SnIn₈Ag₂ in P-1, #2 | r2SCAN | elastic constant (C44) 13.6 GPa | elastic constant (C55) 3.1 GPa | elastic constant (C66) 4.0 GPa | elastic constant (C14) -1.7 GPa | elastic constant (C15) 0.3 GPa | elastic constant (C16) -1.0 GPa
Ag₆CaF₈ in R-3, #148 | r2SCAN (remark: elastically unstable) | elastic constant (C15) 6.6 GPa
ordered Ba₀.₅Sr₀.₅As₂ in Pm, #6 | r2SCAN+rVV10 | elastic constant (C44) 32.2 GPa | elastic constant (C55) 19.2 GPa | elastic constant (C66) 34.2 GPa | elastic constant (C15) -9.5 GPa | elastic constant (C25) 12.4 GPa | elastic constant (C35) -6.3 GPa
Ti3NbMn2 in P4/mmm | r2SCAN | elastic constant (C11) 219 GPa | elastic constant (C12) 80.6 GPa | elastic constant (C13) 83.0 GPa | elastic constant (C33) 191 GPa | elastic constant (C44) 43.1 GPa | elastic constant (C66) 33.9 GPa
TaTiB₃ in Cmcm, #63 | r2SCAN | elastic constant (C11) 493 GPa | elastic constant (C12) 145 GPa | elastic constant (C13) 139 GPa | elastic constant (C22) 620 GPa | elastic constant (C23) 104 GPa | elastic constant (C33) 631 GPa
K2EuGeSe5 in P21/c | r2SCAN+rVV10 | elastic constant (C46) -1.1 GPa
CuTiGe₂ in P4/nmm, #129 | r2SCAN | elastic constant (C11) 214 GPa | elastic constant (C12) 95.4 GPa | elastic constant (C13) 84.2 GPa | elastic constant (C33) 188 GPa | elastic constant (C44) 89.0 GPa | elastic constant (C66) 95.5 GPa
Nb3Ru2Au in P4/mmm | r2SCAN | elastic constant (C11) 352 GPa | elastic constant (C12) 118 GPa | elastic constant (C13) 179 GPa | elastic constant (C33) 289 GPa | elastic constant (C44) 79.6 GPa | elastic constant (C66) 51.5 GPa
Eu(ClO4)3 in P63/m | r2SCAN | elastic constant (C11) 35.5 GPa | elastic constant (C12) 14.5 GPa | elastic constant (C13) 26.3 GPa | elastic constant (C33) 76.7 GPa | elastic constant (C44) 25.2 GPa
MnPd14Cu in P4/mmm | r2SCAN | elastic constant (C11) 278 GPa | elastic constant (C12) 94.4 GPa | elastic constant (C13) 156 GPa | elastic constant (C33) 222 GPa | elastic constant (C44) 84.2 GPa | elastic constant (C66) 30.9 GPa
LaY3V4O16 in C222 | r2SCAN | elastic constant (C44) 94.9 GPa | elastic constant (C55) 45.3 GPa | elastic constant (C66) 45.4 GPa
Zr2Te3 in P21/m | r2SCAN+rVV10 | elastic constant (C44) 39.8 GPa | elastic constant (C55) 38.0 GPa | elastic constant (C66) 27.3 GPa | elastic constant (C15) -3.1 GPa | elastic constant (C25) 5.2 GPa | elastic constant (C35) 8.8 GPa